DFT results

We ran r2SCAN+rVV10 on Hf(NMe2)4 adsorbed on bare monoclinic HfO2(-111) (undissociated, 0.76 molecules/nm²) (remark: not checked against measurements) and found that its E_ads (negative for stable adsorption) is -3.91 eV. When the gas-phase reaction e + GaH(OH) → Ga(OH) + H⁺ + 2e is calculated with ωB97M-V//ωB97X-D3(BJ) (remark: not checked against measurements), the thermochemical reaction threshold ΔE(0 K) is 14.44 eV. When a Cl atom (in Cl3Hf; bonded to Hf, and to Zn of the surface) of reacted HfCl4 (split into Cl3Hf (on F, O and Zn) and Cl (on Zn)) on fluorinated wurtzite ZnO(10-10), with 11.9 F per nm² (surface coverage 0.75 nm⁻²) is calculated with PBEsol ΔSCF on r2SCAN+rVV10 geometries (remark: not checked against measurements; the surface is metastable, as it has a lower form; other products may be lower), the ΔBE(Cl 2p3/2) vs. Cl bonded to Hf in HfCl₄(g) is -0.41 eV. When an O atom (bonded to 2 Ga and 1 Zn at 1.85 to 1.92 Å) (the 3rd highest in coupling of 3 such) in amorphous In-Ga-Zn oxide (In:Ga:Zn = 1:3:2) (defect-free, quenched sample 7) is calculated with LAK on r2SCAN geometries (remark: such values missed their lab check; a learned potential made the glass), the ¹⁷O C_Q is 3.65 MHz.